Computed values

We ran DFT-PBEsol on a neutral As vacancy in HfRhAs (space group Pnma) (24-atom cell) and found that its electronic density of states near the Fermi level (within about 0.4 eV) is 0.428 states/eV per atom.

When a neutral vacant oxygen site in HfZr2O (space group Pnna) (simulation box of 32 atoms) is calculated with DFT-PBEsol, the electronic density of states near the Fermi level (within about 0.4 eV) is 0.638 states/eV per atom.